DFT results

With r²SCAN+rVV10 with HSE06 band edges, we obtain for the Pnnm Bi$_2$O$_2$S(011)/P4mm BaTiO$_3$(100) interface a valence band lineup (Bi$_2$O$_2$S measured from BaTiO$_3$) of 1.05 eV and a conduction band lineup (Bi$_2$O$_2$S measured from BaTiO$_3$) of -0.896 eV.
Calculations on the P4$_2$/mnm RuIn$_3$(101)/P4$_2$/mnm SnO$_2$(110) interface with r²SCAN+rVV10 with HSE06 band edges yield a valence band lineup (RuIn$_3$ measured from SnO$_2$) of 2.76 eV and a conduction band lineup (RuIn$_3$ measured from SnO$_2$) of 0.463 eV.
With r²SCAN+rVV10 with HSE06 band edges, we obtain for I-43d Bi4Si3O12(110) on I23 Bi12GeO20(110) a valence band lineup (Bi$_4$Si$_3$O$_{12}$ measured from Bi$_{12}$GeO$_{20}$) of -0.580 eV and a conduction band lineup (Bi$_4$Si$_3$O$_{12}$ measured from Bi$_{12}$GeO$_{20}$) of 0.883 eV.
With r²SCAN+rVV10 with HSE06 band edges, we obtain for the F$\bar{4}$3m GaN(111)A/R$\bar{3}$m YOF(0001) interface a valence band lineup (GaN measured from YOF) of 1.57 eV and a conduction band lineup (GaN measured from YOF) of -2.08 eV.
With r²SCAN+rVV10 with HSE06 band edges, we obtain for I4/mmm Sr4P2O(101) on P-4m2 CdZnTe2(001) [zincblende (100)], fit 2 a valence band lineup (Sr$_4$P$_2$O measured from CdZnTe$_2$) of 0.146 eV and a conduction band lineup (Sr$_4$P$_2$O measured from CdZnTe$_2$) of 0.522 eV.
With r²SCAN+rVV10 with HSE06 band edges, we obtain for Pnma NaMgF3(010) on Pbca HfO2(011), fit 2 a valence band lineup (NaMgF$_3$ measured from HfO$_2$) of -2.90 eV and a conduction band lineup (NaMgF$_3$ measured from HfO$_2$) of 0.698 eV.
Calculations on Pnna GeAsSe(001) on R-3m BaTiF6(10-10) with r²SCAN+rVV10 with HSE06 band edges yield a valence band lineup (GeAsSe measured from BaTiF$_6$) of 4.48 eV and a conduction band lineup (GeAsSe measured from BaTiF$_6$) of 0.122 eV.
Calculations on I4/mmm Ba4Sb2O(001) on Fd-3m C(100), fit 2 with r²SCAN+rVV10 with HSE06 band edges yield a valence band lineup (Ba$_4$Sb$_2$O measured from C) of 2.26 eV and a conduction band lineup (Ba$_4$Sb$_2$O measured from C) of -2.08 eV.